Computed values

formula  symmetry  system  theory  remark  result
Si  Fd-3m  90° Shockley partial dislocation with an Ta interstitial, Burgers vector 1/6⟨112⟩, line along ⟨110⟩, glide plane (111), core structure: glide set, with the double-period reconstruction, one defect per 15.4 Å of line  HSE06 on r²SCAN geometries  not checked against measurements  0/-1 charge-state transition energy in the bulk crystal, away from the dislocation, referenced to the bulk valence band edge 0.98 eV
GaAs  F-43m  V_Ga at the As core of the 90° Shockley partial dislocation, Burgers vector 1/6⟨112⟩, line along ⟨110⟩, glide plane (111), core structure: glide set, with the double-period reconstruction, one defect per 16.0 Å of line  r²SCAN  not checked against measurements; includes the potential of a charged line, which depends on the cell  Fermi level above the bulk VBM at which the defect at the core changes between charge states -1 and -3 0.37 eV
SiC  P6_3mc  B replacing C at an edge-type threading dislocation with an a-type Burgers vector, 4H polytype, Burgers vector 1/3⟨11-20⟩, line along [0001], glide plane (1-100), lowest core structure found, one defect per 10.1 Å of line  r²SCAN  not checked against measurements  Fermi level above the bulk VBM at which the defect at the core changes between charge states +1 and 0 0.95 eV; 0/-1 charge-state transition energy in the bulk crystal, away from the dislocation, referenced to the bulk valence band edge 0.35 eV